Compound & Case & Functional & Remark & Initial-state O 1s binding-energy shift (relative to its element's mean in the defect-free film) [eV] & Initial-state O 1s binding-energy shift (relative to the same atom without the defect) [eV] \\
\hline
a-In-Ga-O (cation ratio In:Ga = 1:2) & O atom (bonded to 3 Ga; 2.11 Å from the defect) at an O vacancy holding one H (charge +1; as H on metal; the missing O was bonded to 1 In and 2 Ga; nearest metals Ga at 1.8 Å, Ga at 1.9 Å, In at 2.1 Å, Ga at 3.0 Å and Ga at 3.3 Å) & r²SCAN & not checked against measurements; a learned potential made the glass; without the cell's charged background, about 0.2 eV higher per unit of positive charge; with the core hole its sign may differ & -0.02 & 0.59 \\